First-principles data

Calculations on aluminum antimonide (+2.4% equibiaxial strain in (110), other strain components zero) with HSE06 yield a computed Eg^dir of 1.686 eV. Measurements on unstrained AlSb (zincblende, F-43m) find a smallest direct gap of 2.3 eV (295 K, critical point E0, electroreflectance).
Calculations on TlLaTe2 [R3m, No. 160] with PBE0 yield a computed Eg^dir of 3.088 eV.
Calculations on Sr2CdSb2 [Cmc21, No. 36] with DD-r²SCANH+SOC yield a computed Eg^dir of 1.303 eV.
Calculations on ordered CuGa0.5Al0.5S2 [I-42m, No. 121] with OFR2 yield a computed Eg^dir of 1.035 eV.